r2SCAN run on Ca3Ga2V3O12 in Ia-3d, neutral Ga vacancy, Ga-rich finished: energy of formation = 1.57 eV
r2SCAN run on KSr3Ir6O19 in R3, neutral vacant O site (Va_{O}), O-rich finished: energy of formation = 0.50 eV
r2SCAN run on Ti5V4C6 in C2/m, neutral C vacancy, C-rich finished: energy of formation = 2.51 eV
r2SCAN+D4 run on CuPt2Se6 in P-31m, neutral vacant Se site (Va_{Se}), Se-rich finished: energy of formation = 1.51 eV